Crystal  Space group  Case  Method  Remark  ⁸⁹Y isotropic hyperfine coupling constant [MHz]  ⁸⁹Y dipolar hyperfine coupling constant T (A∥ = A_iso + 2T) [MHz]
cubic Y2O3  Ia-3  Zn on Y's site, charge +1, spin 1, on the Y site with 6 O at a mean 2.28 Å, about C2 symmetry, nucleus: Y with 6 O at 2.23 to 2.36 Å, 2.36 Å from the atom with the most spin, mean of 2 alike  HSE06  a lower, rearranged state exists; the isotropic part lacks core polarization  2.52  0.13